Calculated properties

layered hexagonal (held flat) AlN with Hf on 6.25% of the cation sites and compensating vacancies on 2.08% of the cation sites, clamped to the wurtzite phase's (0001) plane at -2% biaxial strain, one quasi-random Al44Hf3N48 cell | r2SCAN+rVV10 | mean atomic charge of Al from Bader analysis 2.52 e | mean atomic charge of Hf from Bader analysis 2.33 e | mean atomic charge of N from Bader analysis -2.46 e
rocksalt-structured AlN with 4.17% of its cation sites taken by In and 4.17% by Lu, fully relaxed, single Al$_{44}$In$_{2}$Lu$_{2}$N$_{48}$ SQS | r2SCAN+rVV10 | mean atomic charge of Al from Bader analysis 2.54 e | mean atomic charge of Lu from Bader analysis 1.94 e | mean atomic charge of In from Bader analysis 1.74 e | mean atomic charge of N from Bader analysis -2.48 e
phosphorus-substituted Al$_{0.75}$Sc$_{0.25}$N in the layered hexagonal structure held planar, with 4.17% of anion sites occupied by P, fully relaxed, single Al$_{36}$Sc$_{12}$P$_{2}$N$_{46}$ SQS | r2SCAN+rVV10 | mean atomic charge of Al from Bader analysis 2.51 e | mean atomic charge of Sc from Bader analysis 1.87 e | mean atomic charge of N from Bader analysis -2.35 e | mean atomic charge of P from Bader analysis -2.15 e
rocksalt Al$_{0.67}$Sc$_{0.33}$N co-doped with 8.33% Hf on the cation sublattice and 8.33% C on the anion sublattice, fully relaxed, single Al$_{28}$Sc$_{16}$Hf$_{4}$C$_{4}$N$_{44}$ SQS | r2SCAN+rVV10 | mean atomic charge of Al from Bader analysis 2.51 e | mean atomic charge of Sc from Bader analysis 1.88 e | mean atomic charge of Hf from Bader analysis 2.29 e | mean atomic charge of N from Bader analysis -2.26 e | mean atomic charge of C from Bader analysis -2.56 e
rocksalt-structured AlN with 4.17% of its cation sites taken by B and 4.17% by La, fully relaxed, single Al$_{44}$B$_{2}$La$_{2}$N$_{48}$ SQS | r2SCAN+rVV10 | mean atomic charge of Al from Bader analysis 2.53 e | mean atomic charge of La from Bader analysis 1.79 e | mean atomic charge of B from Bader analysis 2.25 e | mean atomic charge of N from Bader analysis -2.49 e
rocksalt-structured Al$_{0.67}$Sc$_{0.33}$N with 2.08% of its cation sites taken by Mg and 2.08% by Si, fully relaxed, single Al$_{30}$Sc$_{16}$SiMgN$_{48}$ SQS | r2SCAN+rVV10 | mean atomic charge of Al from Bader analysis 2.52 e | mean atomic charge of Sc from Bader analysis 1.89 e | mean atomic charge of Mg from Bader analysis 1.71 e | mean atomic charge of Si from Bader analysis 3.09 e | mean atomic charge of N from Bader analysis -2.31 e
Sr/Sn co-substituted AlN in the layered hexagonal phase, kept flat, with cation-site fractions of 12.5% and 12.5%, respectively, fully relaxed, single Al$_{36}$Sr$_{6}$Sn$_{6}$N$_{48}$ SQS | r2SCAN+rVV10 | mean atomic charge of Al from Bader analysis 2.50 e | mean atomic charge of Sn from Bader analysis 2.10 e | mean atomic charge of Sr from Bader analysis 1.41 e | mean atomic charge of N from Bader analysis -2.31 e
Zn/Ge co-substituted AlN in the layered hexagonal phase, kept flat, with cation-site fractions of 16.7% and 16.7%, respectively, fully relaxed, single Al$_{32}$Zn$_{8}$Ge$_{8}$N$_{48}$ SQS | r2SCAN+rVV10 | mean atomic charge of Al from Bader analysis 2.52 e | mean atomic charge of Zn from Bader analysis 1.16 e | mean atomic charge of Ge from Bader analysis 2.13 e | mean atomic charge of N from Bader analysis -2.23 e
Mg/Hf co-substituted AlN in the layered hexagonal phase, kept flat, with cation-site fractions of 8.33% and 8.33%, respectively, pinned to the wurtzite polymorph's (0001) surface mesh, biaxial in-plane strain of 0%, cation disorder from a single Al$_{40}$Mg$_{4}$Hf$_{4}$N$_{48}$ SQS | r2SCAN+rVV10 | mean atomic charge of Al from Bader analysis 2.52 e | mean atomic charge of Mg from Bader analysis 1.70 e | mean atomic charge of Hf from Bader analysis 2.32 e | mean atomic charge of N from Bader analysis -2.44 e